crystal  symmetry  case  theory  theoretical VBM–CBM gap [eV]
Cu2MnSiSe4  I-42m  on the lattice of Cu2CdSiSe4  HSE06  1.73
Mg5S3SeTe  Imm2  -  HSE06  2.53
Zn2PCl2  C2/m  on the lattice of Hg2PCl2  DD-RSH-CAM+SOC  3.09
Sc2SbAsO6  R3m  -  HSE06  5.12
InGa4P3Sb2  R3m  constrained to the InGa4As3Sb2 lattice  HSE06  0.00
Sr4CoAu  P4/mmm  -  HSEsol  0.00
TaNb2W3  P4/mmm  -  r²SCAN+SOC  0.00
AgAlSTe  Cc  -  GW (G₀W₀@r²SCAN)  2.58